Within DFT-HSE06, Ta2Nb3CN4 in P3m1, No. 156 is found to have a formation enthalpy of -1.1 eV/atom.
molybdenum(VI) sulfide (MoS3) in Imma, No. 74 (-1% isotropic strain within the (001) plane) was studied in DFT-PBEsol (remark: without LO-TO splitting), where its maximum zone-center phonon frequency (no LO-TO splitting) equals 468 cm⁻¹.
Within GFN1-xTB (tight binding), HfIn3N4 in Pm-3m, No. 221 (+1.6% isotropic strain within the (110) plane) (remark: without LO-TO splitting) is found to have a maximum zone-center phonon frequency (no LO-TO splitting) of 312 cm⁻¹.
Mo2RuCu in P4mm was studied in TM (remark: doubtful: it includes the strain energy of another functional's geometry), where its formation enthalpy equals 0.2 eV/atom.
awaruite (Ni3Fe) was studied in DFT-HSE06 (remark: without LO-TO splitting), where its maximum zone-center phonon frequency (no LO-TO splitting) equals 301 cm⁻¹.
Within MACE-MPA-0 (machine-learned potential), TiRhCuAl in F-43m, No. 216 (remark: without LO-TO splitting) is found to have a maximum zone-center phonon frequency (no LO-TO splitting) of 283 cm⁻¹.
Within DFT-r2SCAN, ordered In0.75Al0.25As0.5Sb0.5 in P3m1, No. 156 is found to have a lattice parameter a of 4.389 angstrom, a cell length c of 14.52 angstrom, a crystal density of 5.246 g/cm3 and an avg. NN distance r_NN of 2.648 angstrom.
TiGeO4 in I-4m2 (-2.4% biaxial strain in the (110) plane) was studied in SevenNet-l3i5 (machine-learned potential), where its volume per atom equals 11 Å³ per atom.
Within WC, RbK4AuSb2 in R-3m, No. 166 (remark: doubtful: it includes the strain energy of another functional's geometry) is found to have a formation enthalpy of -0.5 eV/atom.
MnCoNiTl in F-43m, No. 216 was studied in DFT-PBEsol, where its electronic density of states near the Fermi level (within about 0.2 eV) equals 0.446 states/eV per atom, its ⟨v_F⟩ equals 4.754 10⁵ m/s, its spin polarization around the Fermi energy equals 3.49 %, its polycrystalline shear modulus in the Voigt-Reuss-Hill approximation equals 54.92 GPa, its Hill-averaged Young's modulus equals 147.9 GPa and its second-order elastic constant C11 equals 196.5 GPa.
SrLa2 in I4/mmm, No. 139 was studied in DFT-r2SCAN, where its volume per atom equals 43 Å³ per atom.
Within DFT (LDA), Sn3Se4Te2 in P3m1 (at 3 GPa) (remark: doubtful: it relaxed to a cell whose proportions differ from the given one's by over 8%) is found to have a volume per atom of 24 Å³ per atom.
V3N2 in R-3c, No. 167 was studied in DFT-PBEsol, where its lowest optical phonon frequency at Γ (imaginary shown as negative) equals 219.8 cm⁻¹, its ab-plane electron-phonon resistivity at 300 K equals 47.92 μΩ·cm, its ρ_c (phonon-limited, 300 K) equals 42.90 μΩ·cm, its electron-phonon coupling constant λ equals 0.595 and its electron mean free path at 300 K equals 2.529 nm.
Within DFT-HSE06, WMoRuPt in Ama2 (on the lattice of NbMoRuPt) is found to have an electronic density of states near the Fermi level (within about 0.2 eV) of 0.437 states/eV per atom.
ordered PbHg0.5Zn0.5S2 in P3m1, No. 156 (using the Cd2HgZnS4 cell parameters) was studied in DFT-HSE06, where its lowest optical phonon frequency at Γ (imaginary shown as negative) equals -48.99 cm⁻¹.
HgMoO4 in C2/c (+2.4% biaxial strain in the (100) plane, other dimensions held) was studied in DFT-PBEsol, where its static dielectric constant ε_0 equals 13.